Computed values

Task: estimate the a search for surface states (r2SCAN) result for TmAgSe2 in P212121, no. 19 (remark: may differ on a face or cut of like energy; 4f levels left out).
Answer: computed semilocal surface band gap 1.61 eV

Q: What does a search for surface states (r2SCAN) give for Mg2Al2GeTe3 in P21, no. 4?
A: The computed semilocal surface band gap is 1.56 eV.

Q: What does a search for surface states (r2SCAN) give for MgO (magnesium oxide) in Fm-3m, no. 225?
A: The computed semilocal surface band gap is 4.35 eV.

Task: estimate the a search for surface states (r2SCAN) result for Zn2TeS in Cm, no. 8 (remark: may differ on a face or cut of like energy).
Answer: computed semilocal surface band gap 1.62 eV

Q: What does a search for surface states (r2SCAN) give for BeSi4O9 in Aem2, no. 39?
A: The computed semilocal surface band gap is 5.44 eV.

Task: estimate the a search for surface states (r2SCAN+rVV10) result for Ag2SnCl4 in Fmm2, no. 42 (remark: may differ on a face or cut of like energy).
Answer: computed semilocal surface band gap 2.00 eV

Q: What does a search for surface states (r2SCAN) give for SiO(SO4) in C2/c?
A: The computed semilocal surface band gap is 5.71 eV.

Task: estimate the a search for surface states (r2SCAN) result for Nd2Ge3O9 in P-1 (remark: may differ on a face or cut of like energy; 4f levels left out).
Answer: computed semilocal surface band gap 3.50 eV

Task: estimate the a search for surface states (r2SCAN) result for Y2Si3O9 in P63/mcm, no. 193 (remark: may differ on a face or cut of like energy).
Answer: computed semilocal surface band gap 4.55 eV

Task: estimate the a search for surface states (r2SCAN) result for β-Y2Si2O7 in C2/m.
Answer: computed semilocal surface band gap 4.82 eV

Q: What does a search for surface states (r2SCAN) give for Al2Ge3O9 in P-1 (remark: may differ on a face or cut of like energy)?
A: The computed semilocal surface band gap is 2.33 eV.

Q: What does a search for surface states (r2SCAN+rVV10) give for chalcopyrite silver aluminum telluride (remark: may differ on a face or cut of like energy)?
A: The computed semilocal surface band gap is 1.68 eV.